- NiCa2Te4O10Cl2 in P-1: hybrid DFT (HSE06) computed largest energy gap near the Fermi level 4.139 eV, computed energy of the lowest unoccupied state relative to the highest occupied state 4.139 eV, maximum site-projected spin moment 1.699 Bohr magnetons
- SnSc5Te5(100) surface in C2/m, 12.2 Å thick: r²SCAN+SOC near-Fermi-level density of states (DOS, window half-width ≈ 0.2 eV) 0.417 states/eV per atom
- NiIrBaAs2(100) surface in I-4m2, 10.0 Å thick: hybrid DFT (HSE06) near-Fermi-level density of states (DOS, window half-width ≈ 0.2 eV) 0.426 states/eV per atom
- RhAsTe, thin film exposing the (001) face, t ≈ 12 Å, outermost As atoms replaced with Bi: HISS computed electronic band gap 0.63 eV